DFT results

SrCaTi2O6 (Pmc21); DFT-r2SCAN; CBM effective mass 1.00 m_e
C12H12CdN4O5S (P-1); r²SCAN+rVV10; CBM effective mass 8.80 m_e
Tl2BrCl (Fm-3m); r²SCAN+rVV10; CBM effective mass 0.23 m_e
HoCrTeO6 (P-31c); r²SCAN+U; CBM effective mass 0.90 m_e